Simulation summary

Compound & Symmetry & Case & Theory & Remark & Result \\
\hline
ordered Mg0.8Zn0.2O & R-3m, #166 & F replacing O (FO) (site 3 of 3), on 1 of 20 sublattice sites & GGA-PBE & - & lattice constant a 3.034 Å; lattice constant c 37.39 Å; mean distance from the doped site to its 6 nearest neighbours 2.270 Å; change in volume per atom 2.118 % \\
CuPt-ordered GaAs0.5Sb0.5 & - & (11-20) face, 8.5 Å thick layer & GGA-PBE & - & mean distance to the nearest neighbour 2.535 Å; distance between the film's outermost nuclei 7.264 Å; shortest distance between two atoms 2.476 Å \\
Ge-III & - & (001) face, H-terminated 5.3 Å slab & HSE06@PBE & - & computed band gap 2.45 eV \\
BeCuIrLi & F-43m, #216 & Pt replacing Cu (PtCu), on 1 of 8 sublattice sites & r2SCAN+rVV10 & - & density of states within about 0.4 eV of the Fermi level 0.281 states/eV per atom \\
O6Si2Ti & C222, #21 & neutral O-site vacancy (VO) (next to 2 Si), 36 atoms per supercell, pure elements as reference & vdW-DF-cx & doubtful: it includes the strain energy of another functional's geometry & formation energy 5.48 eV \\
ordered SnS0.5Se0.5 & R-3m, #166 & - & PET-OMAD-S (machine-learned potential) & - & formation energy -0.45 eV per atom \\
Hf3N6Ti2Zr & P-1, #2 & neutral N-site vacancy (VN) (next to 3 Hf, 1 Ti and 2 Zr), periodic cell with 24 atoms & r2SCAN meta-GGA & - & density of states within about 0.4 eV of the Fermi level 0.373 states/eV per atom \\
InGaAlAs3 & Imm2 & - & PET-OMat-S (machine-learned potential) & - & volume 25.5 Å³ per atom \\
CdPbSSe & R3m, #160 & - & rVV10 & - & lattice constant a 4.172 Å; lattice constant c 23.46 Å \\
Zr4AuP & P4/mcc & (101) surface, 4.1 Å film & GGA-PBEsol & - & work function 3.71 eV \\
ZnSnN2 & P-6m2 & (11-20) surface, 7.3 Å film & PET-OMat-S (machine-learned potential) & - & surface energy 0.93 J/m² \\
orthorhombic GeSe & - & 2D sheet, layer count 2 & rev-vdW-DF2 & - & cleavage energy 0.50 J/m² \\